Calculated properties

compound & system & theory & remark & Ti–I distance in the transition state, breaking bond [Å] & modulus of the imaginary harmonic frequency of the transition structure on a rigid slab [1/cm] & net Bader charge of the adsorbate at the transition state [e] & ZPE(TS) − ZPE(reactant state) [eV] \\
\hline
reaction TiI4* → TiI3* + I* on Al-terminated γ-TiAl(110) precovered with 8.8 H per nm² & lateral cell area: 1.37 nm² & rev-vdW-DF2 & DFT didn't follow the whole path & 3.54 & 18 & -1.44 & 0.00 \\